ScRu2Si2 (Pbcm) by DFT (r2SCAN) → plasma frequency 0.69 eV, v<sub>F</sub>,rms 1.79 ×10⁵ m/s, figure of merit ρ<sub>0λ</sub> 225 ×10⁻¹⁶ Ω m², lowest plasma frequency ω<sub>p</sub> 0.59 eV, largest principal plasma frequency 0.81 eV, electrical resistivity times electron mean free path (ρ·λ) for transport along the best axis 208 ×10⁻¹⁶ Ω m²
V5Cr4Rh (P4/mmm) by DFT (r2SCAN) → rhodium electric field gradient (V<sub>zz</sub>) -3.89 ×10²¹ V/m², asymmetry parameter of the electric field gradient at Rh 0.00
Al<sub>2</sub>IrNb (P4/mmm) by DFT (r2SCAN) → atomic volume 15.0 A^3/atom
Sc<sub>4</sub>SbPTe<sub>2</sub> (P2/m) by DFT (r2SCAN) → DOS at E<sub>F</sub> 0.50 per eV per atom
C<sub>6</sub>H<sub>8</sub>CdCl<sub>2</sub>N<sub>2</sub> (P2<sub>1</sub>/m) by r²SCAN+rVV10 → E<sub>f</sub> -0.32 eV atom⁻¹
Sn<sub>4</sub>Sc<sub>3</sub>La<sub>2</sub> (P2<sub>1</sub>/c), Sn-119 Moessbauer spectrometry by DFT (r2SCAN) → mean IS (vs. CaSnO<sub>3</sub> or SnO<sub>2</sub>) 1.86 mm/s
CoLuGe<sub>2</sub> (Cmcm) by DFT (r2SCAN) → average atomic basin volume of lutetium from Bader analysis 15.0 Å^3, average atomic basin volume of cobalt from Bader analysis 14.1 Å^3, average atomic basin volume of germanium from Bader analysis 19.2 Å^3
Cs2PaS3 (C2/m) by r²SCAN+rVV10 → max. atomic-sphere spin moment m<sub>s</sub> 0.95 Bohr magnetons